crystal; case; method; remark; Bader charge of the reacting Cu atom at the transition state [e]; Bader charge of the reacting Ta atom at the transition state [e]; Bader charge of the reacting N atom at the transition state [e]
bare (111) face of copper; "reaction Ta(NMe2)5 → Ta(NMe2)4* + NMe2* (Ta(NMe2)5 = pentakis(dimethylamido)tantalum) at a full inhibitor layer of aniline (bound by aniline → C6H6N* + ½ H2; 5.4 per nm²), 1.48 nm² supercell"; r2SCAN+rVV10; "a surface atom is drawn up, over an unknown barrier; an unconfirmed saddle"; 0.50; 2.49; -1.15